Calculated properties

## IGZO in P2/m, #10, vacancy–aluminum defect pair (V<sub>Ga</sub>–Al<sub>Ga</sub>), ordered mixed crystal
HSE06 results
remark: Al_Ga–v_Ga can rearrange into a lower defect
net spin moment (charge -2): 1 μB
net spin moment (charge -3): 0 μB

## alpha-quartz silica, zirconium–zirconium defect pair (Zr<sub>Si</sub>–Zr<sub>Si</sub>)
HSE06 results
net spin moment (charge +1): 1 μB
net spin moment (charge 0): 0 μB
net spin moment (charge -1): 1 μB

## alpha-alumina, silicon–carbon defect pair (Si<sub>Al</sub>–C<sub>O</sub>)
HSE06 results
remark: C_O–Si_Al(+5) has rearranged away from the named sites; C_O–Si_Al(+5) may not be converged; the host may rearrange around C_O–Si_Al(+5)
net spin moment (charge +5): 0 μB

## hexagonal gallium nitride, fluorine–fluorine defect pair (F<sub>i</sub>–F<sub>i</sub>)
HSE06 results
remark: the host may rearrange around F_i–F_i(+2); a lower state of F_i–F_i(+2) may be missing
net spin moment (charge +2): 2 μB

## monoclinic hafnium oxide, strontium–scandium defect pair (Sr<sub>Hf</sub>–Sc<sub>Hf</sub>)
HSE06 results
remark: the host may rearrange around Sc_Hf–Sr_Hf(-1)
net spin moment (charge -1): 0 μB

## 4H-silicon carbide, aluminum–aluminum defect pair (Al<sub>Si</sub>–Al<sub>Si</sub>)
HSE06 results
net spin moment (charge -1): 1 μB
net spin moment (charge -2): 0 μB

## monoclinic ZrO2 in P21/c, N on O's site next to N on O's site
HSE06 results
remark: N_O–N_O(+6) may not be converged
net spin moment (charge +6): 0 μB

## ordered Hf<sub>0.5</sub>Zr<sub>0.5</sub>O<sub>2</sub> in Pc, #7, yttrium–lanthanum defect pair (Y<sub>Zr</sub>–La<sub>Zr</sub>), ordered mixed crystal
HSE06 results
remark: the host may rearrange around La_Zr–Y_Zr(+1)
net spin moment (charge +1): 1 μB

## C in Fd-3m, B on C's site next to a vacancy of C
HSE06 results
remark: B_C–v_C(-3) may not be converged
net spin moment (charge -3): 0 μB

## cubic Y2O3 in Ia-3, interstitial O
HSE06 results
net spin moment (charge +2): 0 μB
net spin moment (charge +1): 1 μB
net spin moment (charge 0): 0 μB
net spin moment (charge -2): 0 μB

## c-indium oxide, titanium–germanium defect pair (Ti<sub>In</sub>–Ge<sub>In</sub>)
HSE06 results
net spin moment (charge +2): 0 μB

## zinc telluride in F-43m, #216, hydrogen–aluminum defect pair (H<sub>i</sub>–Al<sub>Zn</sub>)
HSE06 results
net spin moment (charge +2): 0 μB
net spin moment (charge 0): 0 μB